Simulation summary

According to RPA@r2SCAN, AlSc$_{3}$O$_{6}$ (R3) has a formation energy of -3.7 eV per atom.
According to OFR2, WCrB$_{2}$ (Amm2) has a formation energy of -0.4 eV per atom.
According to r2SCAN+rVV10, MgRuGa (Pmmm) has a formation energy of -0.2 eV per atom.
According to MACE-MPA-0 (machine-learned potential), InSbS$_{3}$ (Pnma) has a formation energy of -0.4 eV per atom.
At the HSE06 level, Au$_{2}$Te$_{2}$S (C2/m) shows a formation energy of 0.0 eV per atom.
At the mBEEF level, LaRuIrB$_{2}$ (I$\bar{4}$m2) shows a formation energy of -0.6 eV per atom.
According to LDA, Pb$_{2}$P$_{2}$Te$_{5}$ (P$\bar{3}$m1) has a formation energy of 0.0 eV per atom.
According to HSE06, BaCa$_{3}$SbTe$_{2}$Cl (Immm) has a formation energy of -1.8 eV per atom.
At the LAK level, InAl$_{2}$Sn (Fm$\bar{3}$m) shows a formation energy of 0.4 eV per atom.
At the PBEsol level, YHfCu$_{2}$ (P4/mmm) shows a formation energy of -0.1 eV per atom.
According to SCAN+rVV10, RbLiS (P-6m2) has a formation energy of -1.4 eV per atom.
According to HSE06, SrCa$_{3}$N$_{4}$H$_{2}$ (P1) has a formation energy of -0.5 eV per atom.
According to r2SCAN, BaAg$_{5}$ (P6/mmm) has a formation energy of -0.2 eV per atom.
According to optB88-vdW, MgCdMn$_{4}$Te$_{6}$ (P3m1) (remark: not the ground state; doubtful: it includes the strain energy of another functional's geometry) has a formation energy of -0.2 eV per atom.
According to LDA, ordered Sn$_{0.375}$Si$_{0.625}$ (R3m) (remark: doubtful: it includes the strain energy of another functional's geometry) has a formation energy of 0.2 eV per atom.
According to WC, BaSrFe$_{2}$C$_{6}$ (Fm$\bar{3}$m) (remark: doubtful: it includes the strain energy of another functional's geometry) has a formation energy of 1.4 eV per atom.
At the PET-OMat-S (machine-learned potential) level, SrMg$_{2}$PtGe (I4mm) shows a formation energy of -0.6 eV per atom.
According to revTPSS, Ga$_{2}$Te$_{3}$ (P2$_{1}$/m) (remark: doubtful: it includes the strain energy of another functional's geometry) has a formation energy of -0.2 eV per atom. In experiments on Ga2Te3 (F-43m), the formation enthalpy is -199 kJ/mol (298 K, calorimetry).
According to PET-OMat-S (machine-learned potential), Ga$_{6}$PAs$_{3}$Sb$_{2}$ (P3m1) has a formation energy of -0.2 eV per atom.
At the r2SCAN level, Ga$_{6}$NP$_{5}$ (Pmm2) shows a formation energy of -0.4 eV per atom.
According to HSE06, CuGeP$_{2}$ (I$\bar{4}$2d) has a formation energy of 0.0 eV per atom.
At the r2SCAN+rVV10 level, HfNi$_{6}$Sn (P$\bar{6}$m2) shows a formation energy of -0.3 eV per atom.
According to PBEsol, TaTiSi2As2 (P4mm) has a formation energy of -0.7 eV per atom.
At the HSE06 level, Ca$_{4}$Ni$_{3}$PtGa$_{2}$ (Cm) shows a formation energy of -0.5 eV per atom.